First-principles data

With LAK, we obtain for HfTa2C3 (hafnium tantalum carbide) (#11) (remark: doubtful: it includes the strain energy of another functional's geometry) an energy per atom referenced to the P2/m atomic arrangement of -10.85 meV per atom. With HSE03, we obtain for PbSnSSe (P21/m) (remark: doubtful: it includes the strain energy of another functional's geometry) an energy per atom referenced to the P2/m atomic arrangement of -11.72 meV per atom. With DFT (PBE), we obtain for intermetallic NbW2Mo (#12) (C2/m order with 67% unlike pairs) (remark: doubtful: it includes the strain energy of another functional's geometry) an energy per atom referenced to the P2/m atomic arrangement of -1.033 meV per atom. With DFT-LDA, we obtain for Ge3SiO8 (#9) an energy per atom referenced to the P2/m atomic arrangement of -1.431 meV per atom. Calculations on EuSrO2 (P4/mmm) with r2SCAN meta-GGA (remark: doubtful: it includes the strain energy of another functional's geometry) yield an energy per atom referenced to the P2/m atomic arrangement of 2.145 meV per atom.